crystal & case & method & remark & result \\
\hline
gas-phase conversion of TiI4 to TiClI3 via protonolysis by HCl with release of HI & - & PBE0-D3(BJ)//ωB97X-D3(BJ) & the same calculation in ωB97M-V missed its lab check on transition metals' reaction enthalpies & 298 K reaction enthalpy -6.7 kJ/mol \\
acetone adsorbed on bare cubic TaN(100), distorted & coverage 0.65 per nm², intact & r2SCAN+rVV10 & the thin slab distorts; the surface is metastable, as it has a lower form & E$_{def}$(surface) 0.94 eV; adsorbate deformation energy 3.24 eV; E$_{int}$ between the deformed adsorbate and surface -6.56 eV; non-local dispersion part of the adsorption energy -0.39 eV \\
CsCl-type NiAl(110) / 4 atomic planes of W2N (fcc metal with ordered N in half of its octahedral holes)(001) / CsCl-type NiAl(110) junction & listed from the bottom up, matched at 3:2:3 surface cells, strained by up to 3.7%, each crystal's close-packed rows turned from the last one's by 11° then 11° & r2SCAN meta-GGA & an idealized interface & layer spacing where the lower NiAl slab meets W$_{2}$N 2.33 Å; shortest Al-N distance across the bottom W$_{2}$N/NiAl interface 2.24 Å; shortest Al-W distance across the bottom W$_{2}$N/NiAl interface 2.65 Å; shortest Ni-N distance across the bottom W$_{2}$N/NiAl interface 3.28 Å; shortest Ni-W distance across the bottom W$_{2}$N/NiAl interface 2.44 Å \\
initially bare bixbyite In$_{2}$O$_{3}$(111) surface at an adsorbed HBr coverage of 6.8 nm⁻² & 1.78 nm² cell & r2SCAN+rVV10 & a rebuilt layer, which a real surface needn't reach & number of cleaved back bonds in the supercell 10 \\
CH$_{3}$N(CH$_{3}$)CH$_{2}$CH on the Si-terminated (111) surface of CoSi$_{2}$ & - & rev-vdW-DF2 & - & nearest-neighbour C_ads–Si_surf distance 1.86 Å; nearest-neighbour C_ads–Co_surf distance 2.08 Å; nearest-neighbour N_ads–Si_surf distance 2.02 Å; d(C–C) in the adsorbate 1.51 Å; longest C-N bond length in the adsorbate 1.51 Å \\
amorphous InGaZnO4 of low density (4.75 g/cm³) & O atom (bonded to 1 In, 1 Ga and 2 Zn at 1.89 to 2.13 Å), defect-free, quenched sample 1 & HSE06 on r2SCAN geometries & such values missed their lab check; a learned potential made the glass & ¹⁷O quadrupolar coupling constant C_Q 3.21 MHz \\
isolated neutral N–Lu atom pair & lowest electronic state found, head-on collision, by centre-of-mass energy & scalar-relativistic MP2 & not checked against measurements; less sure, as one determinant describes the pair poorly & minimum interatomic separation R$_{min}$ in a collision at 1 eV 1.391 Å; minimum interatomic separation R$_{min}$ in a collision at 3 eV 1.339 Å; minimum interatomic separation R$_{min}$ in a collision at 10 eV 1.214 Å; minimum interatomic separation R$_{min}$ in a collision at 30 eV 1.047 Å \\
isolated Ir atom on defective free-standing ML GaSe (one V_Se, upper face) & - & rev-vdW-DF2 on r2SCAN+rVV10 geometries & not checked against measurements; a trap on the path costs more to leave; from below, a trap on the path costs more to leave; assumes that the spin changes freely; leaving the opening costs more & through-layer migration barrier for an atom landing on the upper face, relative to its landing site 3.99 eV; penetration barrier from below, relative to the landing site 0.19 eV \\
bare Ru(0001) & surface Ru atom (bonded to 9 Ru, and to S of the adsorbate; 0.1 Å above the adsorbate-free surface's top heavy atom; one of 2 alike) beside intact adsorbed H2S, coverage 0.99 per nm² & RPBE ΔSCF on r2SCAN+rVV10 geometries & at best metastable, as a reacted form is lower & Ru 3d5/2 XPS peak position on a Fermi-referenced binding-energy scale calibrated with one measured line 279.75 eV; Ru 3d5/2 CLS relative to the substrate component -0.25 eV \\
a-InGaZnO (In:Ga:Zn = 1:2:1) & Ga atom (bonded to 5 O at 1.84 to 2.32 Å), defect-free, quenched sample 3 & HSE06 on r2SCAN geometries & such values missed their lab check; a learned potential made the glass & NQCC C_Q for Ga-71 -16.2 MHz \\
polar orthorhombic (Pca21) Hf$_{0.5}$Zr$_{0.5}$O$_{2}$ with Al on 18.8% of the cation sites and compensating vacancies on 4.69% of the O sites & stress-free, one quasi-random Hf13Zr13Al6O61 cell & r2SCAN+rVV10 & - & effective number of nearest neighbors of Al 4.5; mean bond length around Al 1.848 Å; effective number of nearest neighbors of Hf 6.3; mean bond length around Hf 2.110 Å; effective number of nearest neighbors of Zr 6.6; mean bond length around Zr 2.137 Å \\
H/Si(100)-(2×1) at one H per dimer atom & reaction Si-H* + hexyne → Si-(hexyne·H)* (hexyne = 3-hexyne), 1.18 nm² cell, gas at 10 Pa & transition-state theory on HSE06-D3(BJ)//r2SCAN+rVV10 & r2SCAN+rVV10 missed its lab check on sticking probabilities; a higher saddle may lie on the way; an unconfirmed saddle & base-10 logarithm of the per-site net rate in s⁻¹ at 150 °C, assuming no competing reactions -10.9; base-10 logarithm of the per-site net rate in s⁻¹ at 250 °C, assuming no competing reactions -8.9; base-10 logarithm of the per-site net rate in s⁻¹ at 350 °C, assuming no competing reactions -7.6; base-10 logarithm of the per-site net rate in s⁻¹ at 450 °C, assuming no competing reactions -6.7 \\
the gas-phase dissociative ionization e⁻ + SnEt3Cl → SnEt3⁺ + Cl + 2 e⁻ & - & B2GP-PLYP-D3(BJ)//ωB97X-D3(BJ) & not checked against measurements & thermodynamic threshold (T = 0 K) 10.35 eV \\
Hf(NEt2)4 adsorbed on β-Si3N4(0001) with 6.0 F and 6.0 NH per nm² & coverage 0.67 per nm², intact & r2SCAN+rVV10 & - & d$_{min}$(H_ads···F_surf), nonbonded 2.30 Å \\
cubic (zinc blende) Al$_{0.67}$Sc$_{0.33}$N with 18.8 cation% substitutional Be and compensating N vacancies (6.25% of N sites) & stress-free, one quasi-random Al23Sc16Be9N45 cell & r2SCAN+rVV10 & - & effective number of nearest neighbors of N 3.4; mean bond length around N 1.872 Å \\
the aqueous equilibrium [Fe(H2O)6]²⁺ + C2H3N3 ⇌ [Fe(C2H3N3)(H2O)5]²⁺ + H2O & ligand, in any protonation state: 1,2,4-triazole & ωB97M-V/SMD//B3LYP-D4 with no outer waters & this method missed its lab check; the method's mean absolute error on like measurements is 8.1 log units & log10 K$_{assoc}$ at T = 25 °C 1.7; standard reaction Gibbs energy at 25 °C -9.4 kJ/mol \\
gaseous LuH & name: lutetium monohydride & ωB97M-V without VV10//ωB97X-D3(BJ) & - & permanent dipole moment (PDM) 1.83 D \\
vacuum-separated HfO$_{2}$ (011) slab containing 3 cation planes and constructed from the non-centrosymmetric orthorhombic structure (space group Pca2_1) & polar axis c, bare, faces named by its polarization as cut & one-shot HSE06 on r2SCAN+rVV10 orbitals and geometries & not checked against measurements & bulk energy difference ΔE, parent phase minus monoclinic (P21/c) phase 71.9 meV per cation \\
interstitial Mo in organosilicate glass (SiCOH) with a CH3/Si ratio of 2/3 & charge +2, Fermi level at mid-gap, mean over cells' lowest sites & r2SCAN meta-GGA & not checked against measurements; the glass is a bond-switching model & dissolution energy relative to bulk Mo 5.72 eV; incorporation energy relative to an isolated Mo atom 0.11 eV \\
gaseous Mo(NtBu)Cl2 & name: (tert-butylimido)dichloromolybdenum & ωB97X-D3(BJ) & - & Mo-N internuclear distance 1.680 Å; center-to-ligand Mo-Cl separation 2.291 Å; θ(Cl–Mo–Cl) 128 deg; Cl-Mo-N bond angle 116 deg \\
Si$_{0.5}$Ge$_{0.5}$(100) surface with OH bound to the Si atom and H to the Ge atom of each dimer, on alternating sides of the row & O atom (bonded to Mo; one of 2 alike) of intact adsorbed MoO2Cl2, coverage 0.82 per nm² & PBEsol ΔSCF on r2SCAN+rVV10 geometries & its lab check passed, but had no case like this; one random arrangement of the alloy; at best metastable, as a reacted form is lower; less sure, as electrons probably drifted into a level that the hole pulls down & O 1s XPS binding energy referred to the vacuum level of the surface before adsorption and calibrated to a single measured peak 535.23 eV \\
α-aluminum oxide & W at an interstitial site (W$_{i}$), charge +1, spin 1/2, about Ci symmetry, nucleus: W with 6 O at 2.13 to 2.15 Å and 2 Al at 2.28 Å, part of the defect and with the most spin & PBEsol on HSE06 geometries & transition-metal guests' couplings missed their lab check; the orbital term is left out, and may be large; the isotropic part lacks core polarization & dipolar hyperfine constant T(¹⁸³W) (A∥ = A$_{iso}$ + 2T) 24.1 MHz \\
(101) surface of α-cristobalite SiO$_{2}$ with 4.9 F/nm² & etch step F2(g) → 2 F (near the surface, with no covalent bond to it), with none of the surface's bonds parted, where F isn't free, but shares its unpaired electron with O, 2.0 Å away (the first reaction of F2 near the Si-O back bond of (*O)SiF3; once the site has reacted with 2 HF), 1.63 nm² cell & r2SCAN+rVV10 & - & ΔZPE of adsorption before reaction 0.02 eV; ΔZPE of reaction (separated reactants → product) 0.00 eV \\
aqueous cleavage of the Si-O bond of Si(OSi(OH)3)(OH)2-OSi(OH)3 (a cluster model of SiO2) by HF with H3O⁺ & 3 further explicit waters, etchant at 1 mol/L, its parts already together, associative path & ωB97M-V/SMD//B3LYP-D4 & this method missed its lab check; the change with temperature is unreliable & Gibbs free energy of activation ΔG‡ at 80 °C for the greatest climb from the reactants or any previously reached minimum 67.1 kJ/mol; log10 of the Eyring rate constant per bond (s⁻¹) at 80 °C and 1 M preassociated etchant 2.9 \\